DFT results

1. AlGaBeTe₄ in I4̄, -0.8% (001) biaxial strain: r2SCAN lowest optical phonon at the zone centre (negative if imaginary) 72.41 cm⁻¹
2. InCuTi in P6₃/mmc: HSE06 volume 16.7 Å³/atom
3. Ga₃IrLa in I4mm, constrained to the LaNiGa₃ lattice: HSE06 density of states within about 0.2 eV of the Fermi level 0.462 states/eV per atom
4. Al₃NiPtRh in P3m1: r2SCAN resistivity times mean free path, ρλ (along c) 8.450 10⁻¹⁶ Ω m²
5. Ga₂Hf in Cmcm: PBEsol energy of formation -0.42 eV/atom
6. Cs3Rb3Zn2HgTe3 in Imm2: r2SCAN volume 42.8 Å³/atom
7. Cr₅Ti in C2/m: r2SCAN lattice constant a 8.681 Å, lattice constant b 4.065 Å, lattice constant c 4.984 Å, density 7.093 g/cm³, mean distance to the nearest neighbour 2.465 Å, β of the conventional cell 124.9 °
8. B₅N₃PAs in Imm2: vdW-DF-cx (remark: doubtful: it includes the strain energy of another functional's geometry) energy of formation -0.53 eV/atom
9. HfFeIrGa in F-43m: HSE06 volume 14.6 Å³/atom
10. La4Se3S in Pm-3m: PBEsol longitudinal speed of sound in a polycrystal 4.506 km/s, transverse speed of sound in a polycrystal 2.420 km/s, elastic Debye temperature 269.5 K
11. Sc3Ga2Al2N7 in R-3m: PET-OMat-S (machine-learned potential) (remark: without LO-TO splitting) top optical phonon 692 cm-1
12. InAg₂Sr in F4̄3m: vdW-DF3-opt2 (remark: doubtful) mean Fermi velocity 5.998 10⁵ m/s
13. Li₂NaPBr₆ in R3̄: r2SCAN (remark: doubtful: two programs disagree under PBEsol) mean electron mass 2.53 m_e
14. NbLuS₄ in P2/c: optB88-vdW (remark: doubtful: it includes the strain energy of another functional's geometry) energy of formation -1.49 eV/atom
15. GaInB₂N₄ in Amm2: AM05 computed band gap 1.88 eV
16. bismuth monotelluride in Fm3̄m, constrained to the InTe lattice: PBEsol density of states within about 0.2 eV of the Fermi level 0.675 states/eV per atom, mean Fermi velocity 13.48 10⁵ m/s